Simulation summary

CdBiS2Cl [C2/m], neutral Bi(Cd) center (next to 6 S), 30-atom cell / M05 (remark: doubtful) / net μ_spin per cell: 1 μ_B
orthorhombic ZnGeN2, Au(Zn) center, 1 in 8 / MS0 / net μ_spin per cell: 1 μ_B / maximum local spin moment: 0.335 μ_B
Rb2ThPbS4 [P2/m], Br substituting for S (next to 1 Pb, 3 Rb and 2 Th), 12.5% Br / MS1 / net μ_spin per cell: 1 μ_B / maximum local spin moment: 0.265 μ_B
LiNbO3-type ZnGeO3, B(Ge) center, 1 in 8 / LDA / net μ_spin per cell: 0.991 μ_B / maximum local spin moment: 0.141 μ_B
FeIr3 [P4/mmm], Bi substituting for Ir (site 2 of 2), 1 in 24 / LDA (remark: doubtful) / net μ_spin per cell: 0.497 μ_B
Mg3MnN3 [Cmcm], O(N) center (6-fold site), 1 in 12 / r2SCAN / net μ_spin per cell: 1 μ_B / maximum local spin moment: 2.530 μ_B
cotunnite HfO2 [Pnma], Cu substituting for Hf, 1 in 16 / TASK / net μ_spin per cell: 2.996 μ_B / maximum local spin moment: 0.879 μ_B
Rb4IrO4 [C2/m], neutral Vac(Ir) center, 36-atom cell / SOGGA (remark: doubtful: the moment doesn't fit the electron count, so bands are partly filled on this k-mesh) / net μ_spin per cell: 9.703 μ_B / maximum local spin moment: 1.228 μ_B
Sn2TiO4 [P42/mbc], Ta substituting for Ti, 1 in 4 / PBEsol (remark: doubtful: the cell isn't fully relaxed) / net μ_spin per cell: 0.444 μ_B / maximum local spin moment: 0.159 μ_B
InAl3P2As2 [R3m], Si(P) center (next to 1 Al and 3 In), 1 in 8 / TASK (remark: doubtful: the moment doesn't fit the electron count, so bands are partly filled on this k-mesh) / net μ_spin per cell: 0.556 μ_B / maximum local spin moment: 0.104 μ_B
K3TcC4N4O2 [P-1], neutral Vac(K) center (6-fold site), 28-atom cell / LDA / net μ_spin per cell: 1 μ_B / maximum local spin moment: 0.377 μ_B
AgCrP2S6 [P2/c], Cd(Ag) center, 1 in 4 / rVV10 (remark: not the ground state) / net μ_spin per cell: 11 μ_B / maximum local spin moment: 2.614 μ_B
BaAg2SiSTe3 [P1], Bi substituting for Te (site 3 of 3), 16.7% Bi / LDA (remark: doubtful) / net μ_spin per cell: 0.400 μ_B / maximum local spin moment: 0.089 μ_B
CaV2O6 [C2/c], W(V) center, 1 in 8 / r2SCAN / net μ_spin per cell: 1 μ_B / maximum local spin moment: 0.655 μ_B
Cd5HgSeTe5 [P3m1], Sb(Hg) center, 1 in 4 / PBEsol (remark: doubtful: the moment doesn't fit the electron count, so bands are partly filled on this k-mesh) / net μ_spin per cell: 0.556 μ_B / maximum local spin moment: 0.188 μ_B
Cd3ZnSn2O8 [Imm2], Al(Sn) center, 1 in 4 / r2SCAN+D3(BJ) (remark: doubtful) / net μ_spin per cell: 1 μ_B